compound; theory; theoretical band gap Eg [eV]
rhombohedral chromium(III) selenide; HSE; 0.00